Computed values

DFT (r2SCAN) predicts that Sc2Pt4GeSi (Amm2) has a per-atom electron population of the occupied Ge(4p) states of 3.0, a band center ε_4p − EF of occupied Ge states of -4.65 eV, a per-atom electron population of the occupied Si(3p) states of 2.9 and a band center ε_3p − EF of occupied Si states of -4.85 eV.